Simulation summary

Gd10C4Cl17 (space group P-1) by r2SCAN+rVV10 → elastic stiffness C24 3.7 GPa, elastic stiffness C25 -0.3 GPa, elastic stiffness C26 -12.6 GPa, elastic stiffness C34 -9.6 GPa, elastic stiffness C35 -6.3 GPa, elastic stiffness C36 2.7 GPa
AlIr2O6 (space group P321) by DFT (r2SCAN) → elastic stiffness C11 455 GPa, elastic stiffness C12 193 GPa, elastic stiffness C13 207 GPa, elastic stiffness C33 293 GPa, elastic stiffness C44 181 GPa, elastic stiffness C14 0.0 GPa
Na4MgGe2Se6 (space group C2) by DFT (r2SCAN) → elastic stiffness C44 16.8 GPa, elastic stiffness C55 21.1 GPa, elastic stiffness C66 19.3 GPa, elastic stiffness C15 -0.6 GPa, elastic stiffness C25 2.8 GPa, elastic stiffness C35 -0.1 GPa
Ag2F3 (space group C2/c) by DFT (r2SCAN) → elastic stiffness C44 11.6 GPa, elastic stiffness C55 21.3 GPa, elastic stiffness C66 12.1 GPa, elastic stiffness C15 16.1 GPa, elastic stiffness C25 7.6 GPa, elastic stiffness C35 25.7 GPa
gamma-barium metaphosphate by DFT (r2SCAN) → elastic stiffness C11 74.8 GPa, elastic stiffness C12 49.9 GPa, elastic stiffness C13 30.6 GPa, elastic stiffness C22 107 GPa, elastic stiffness C23 50.2 GPa, elastic stiffness C33 105 GPa
ScPt2Si3 (space group C2/m) by DFT (r2SCAN) → elastic stiffness C44 65.8 GPa, elastic stiffness C55 68.7 GPa, elastic stiffness C66 67.7 GPa, elastic stiffness C15 17.6 GPa, elastic stiffness C25 -15.9 GPa, elastic stiffness C35 -0.9 GPa
Tb6Br7 (space group C2/m) by r2SCAN+rVV10 → elastic stiffness C11 49.6 GPa, elastic stiffness C12 18.5 GPa, elastic stiffness C13 23.0 GPa, elastic stiffness C22 65.4 GPa, elastic stiffness C23 18.3 GPa, elastic stiffness C33 52.6 GPa
LaPt (space group Pnma) by DFT (r2SCAN) → elastic stiffness C11 112 GPa, elastic stiffness C12 79.4 GPa, elastic stiffness C13 66.3 GPa, elastic stiffness C22 117 GPa, elastic stiffness C23 85.3 GPa, elastic stiffness C33 124 GPa
GeTe2F12 (space group Pnnm) by DFT (r2SCAN) → elastic stiffness C11 17.4 GPa, elastic stiffness C12 22.1 GPa, elastic stiffness C13 16.3 GPa, elastic stiffness C22 42.4 GPa, elastic stiffness C23 34.8 GPa, elastic stiffness C33 44.7 GPa
CoSn(SO4)2 (space group P-1) by r2SCAN+U → elastic stiffness C45 -7.9 GPa, elastic stiffness C46 4.0 GPa, elastic stiffness C56 0.6 GPa
Ba6PtP2 (space group C2/m) by r2SCAN+rVV10 → elastic stiffness C11 18.8 GPa, elastic stiffness C12 9.1 GPa, elastic stiffness C13 14.3 GPa, elastic stiffness C22 33.6 GPa, elastic stiffness C23 8.3 GPa, elastic stiffness C33 20.8 GPa
GeSbP (space group Pm) by r2SCAN+rVV10 → elastic stiffness C44 24.3 GPa, elastic stiffness C55 19.0 GPa, elastic stiffness C66 27.6 GPa, elastic stiffness C15 10.5 GPa, elastic stiffness C25 -1.9 GPa, elastic stiffness C35 3.9 GPa
Sc4GaTeSe2 (space group P2/m) by DFT (r2SCAN) → elastic stiffness C11 130 GPa, elastic stiffness C12 48.0 GPa, elastic stiffness C13 45.6 GPa, elastic stiffness C22 113 GPa, elastic stiffness C23 58.3 GPa, elastic stiffness C33 121 GPa
MnFeAl2 (space group I4/mmm) by DFT (r2SCAN) → elastic stiffness C11 164 GPa, elastic stiffness C12 119 GPa, elastic stiffness C13 87.0 GPa, elastic stiffness C33 162 GPa, elastic stiffness C44 112 GPa, elastic stiffness C66 140 GPa
SrMgAu2Si (space group I-4m2) by DFT (r2SCAN) → elastic stiffness C11 113 GPa, elastic stiffness C12 47.7 GPa, elastic stiffness C13 64.1 GPa, elastic stiffness C33 95.8 GPa, elastic stiffness C44 28.8 GPa, elastic stiffness C66 17.6 GPa
IrAl3 (space group P63/mmc) by DFT (r2SCAN) → elastic stiffness C11 271 GPa, elastic stiffness C12 194 GPa, elastic stiffness C13 48.8 GPa, elastic stiffness C33 366 GPa, elastic stiffness C44 58.8 GPa